First-principles data

* ordered GaP0.5Sb0.5 (P3m1): r2SCAN+SOC mean atomic volume 24 Å³/atom
* TiCoGa2 (Cmcm), in the unit cell of ZrCoGa2: vdW-DF2 DOS within ~0.2 eV of EF 0.702 states/eV per atom
* CaGd3Cd12 (P-6m2): r2SCAN magnetization M 1.4 μ_B/atom
* ordered Al0.5Ga0.5P0.25As0.75 (F-43m): r2SCAN density 4.204 g/cm^3, mean NN distance 2.411 angstrom, lattice parameter a 11.24 angstrom, ⟨dNN⟩ (Al site, 4-fold coordination) 2.430 angstrom